Simulation summary

| compound | symmetry | theory | remark | result |
|---|---|---|---|---|
| Al3SiCP2N | Pm | DFT-PBEsol | - | formation energy per atom -0.5 eV atom⁻¹ |
| ZrNbMn<sub>2</sub>Ge<sub>2</sub> | P4mm | PET-OMat-S (machine-learned potential) | without LO-TO splitting | highest phonon wavenumber at q = 0 (without LO–TO splitting) 294 cm-1 |
| TaNbRu2Co2 | Imm2 | DFT-PBEsol | - | mean atomic volume 14 A^3/atom |
| VW<sub>3</sub>Se<sub>6</sub>Te<sub>2</sub> | P-6m2 | HSE06+D3(BJ) | doubtful | calculated bandgap energy 0.3 eV |
| Sc<sub>5</sub>AgS<sub>8</sub> | F-43m | SevenNet-l3i5 (machine-learned potential) | - | bulk modulus B 71 GPa |
| CdSnSTe | R3m | DFT-r2SCAN | - | mean atomic volume 26 A^3/atom |
| K<sub>2</sub>MgCl<sub>2</sub>Br<sub>2</sub> | I4/mmm | DFT-r2SCAN | - | formation energy per atom -2.1 eV atom⁻¹ |
| GaB<sub>2</sub>N<sub>2</sub>As | Fmm2 | rev-vdW-DF2 | - | calculated direct band gap 1.097 eV |